Simulation summary

At the r2SCAN level, Ca2CuP2Pd (P-6m2, no. 187) shows a resistivity times mean free path, ρλ (along c) of 30860 10⁻¹⁶ Ω m².

According to r2SCAN, Al2Cu3Ta (P4/mmm, no. 123) has a resistivity times mean free path, ρλ (along c) of 23.58 10⁻¹⁶ Ω m².

According to PBEsol, AgLaPt (P4/nmm, no. 129) (constrained to the MgLaPt lattice) has a resistivity times mean free path, ρλ (along c) of 16.13 10⁻¹⁶ Ω m².

According to r2SCAN, MoRu3Si2 (P4/mmm, no. 123) has a resistivity times mean free path, ρλ (along c) of 33.83 10⁻¹⁶ Ω m².

At the r2SCAN level, BaNSnSr2 (P4/mmm, no. 123) shows a resistivity times mean free path, ρλ (along c) of 14.52 10⁻¹⁶ Ω m².

According to PBEsol, ordered Hf1.5Zr0.5Rh (P4/mmm, no. 123) (constrained to the Hf3TaRh2 lattice) has a resistivity times mean free path, ρλ (along c) of 20.63 10⁻¹⁶ Ω m².

According to r2SCAN, NiGe2 (I4/mcm) has a resistivity times mean free path, ρλ (along c) of 11.49 10⁻¹⁶ Ω m².

At the r2SCAN level, Al4CuMo (I4/mmm, no. 139) shows a resistivity times mean free path, ρλ (along c) of 18.35 10⁻¹⁶ Ω m².